| formula | space group | functional | result |
|---|---|---|---|
| tetragonal SnAu4Ag3 | I4/mmm, #139 | r2SCAN | R at λ = 450 nm 63 %; R at λ = 550 nm 75 %; R at λ = 633 nm 77 %; R at λ = 650 nm 78 % |
| monoclinic Cu2Pb2Cl7 | C2/m, #12 | r²SCAN+rVV10 | conduction-band effective mass along the [10−1] axis 0.69 m0; conduction-band effective mass at 19° from [101] 2.1 m0; electron effective mass along b 23 m0 |